HSEsol run on S1 Se2 Te1 W2 (P3m1, no. 156), P3m1 order with 13% unlike pairs (remark: doubtful: it includes the strain energy of another functional's geometry) finished: energy measured from that of the P3m1 ordering with an unlike-pair fraction of 22% = -6.032 meV per atom